rev-vdW-DF2 gives the band of the umbrella of CH3 bonded to N (mixed with the antisymmetric deformation of CH3 bonded to N; 7 modes per cell) at the reacting site after the step Mg-O-H* + Hf(NMe2)4 → Mg-O-Hf(NMe2)3* + HNMe2 (earlier: MgCp2 binds at O-H and loses Cp as CpH, then H2O replaces the grafted group's Cp with OH, releasing CpH) on (101)-oriented alpha-cristobalite SiO2 with 4.9 Q3 Si-OH surface sites per nm² (1.6 nm² surface cell) (remark: such values missed their lab check in r2SCAN+rVV10; the product may have lower forms) an intensity-weighted mean harmonic frequency of 1412 cm⁻¹.